At the rev-vdW-DF2 level, substitutional Rh at the Ir site 3.5 Å below the Si-terminated IrSi(011) surface (unit cell with b < a < c) shows a vertical position of Rh above the clean surface's outermost atoms of -3.51 angstrom, a Rh displacement from the ideal lattice site of 0.02 angstrom, a d_min(Rh–Si) of 2.38 angstrom, a d_min(Rh–Ir) of 2.82 angstrom, a Bader effective charge of Rh of -0.74 e and a greatest distance moved by a host atom of 0.04 angstrom.
According to rev-vdW-DF2, Rh in place of one Nb atom 4.1 Å below the Si-terminated NbSi2(10-12) surface has a vertical position of Rh above the clean surface's outermost atoms of -4.20 angstrom, a Rh displacement from the ideal lattice site of 0.09 angstrom, a d_min(Rh–Si) of 2.58 angstrom, a Bader effective charge of Rh of -0.68 e and a greatest distance moved by a host atom of 0.12 angstrom.
According to rev-vdW-DF2, Rh in place of one Co atom 3.8 Å below the Co/Si-terminated CoSi2(110) surface has a vertical position of Rh above the clean surface's outermost atoms of -3.76 angstrom, a Rh displacement from the ideal lattice site of 0.04 angstrom, a d_min(Rh–Si) of 2.42 angstrom, a Bader effective charge of Rh of -1.59 e and a greatest distance moved by a host atom of 0.15 angstrom.